First-principles data

Q: What does r2SCAN+rVV10 give for B-doped rutile TiO2 with 2 B replacing Ti and 1 O vacancy per 8 formula units (lowest-energy config. found, stress σ = 0, s.g. P1) (remark: not checked against measurements; the rutile cell is probably only metastable)?
A: The B effective coordination number is 3, the maximum displacement of boron atoms from their ideal sites is 1.09 Å and the maximum displacement of oxygen atoms from their ideal sites is 0.39 Å.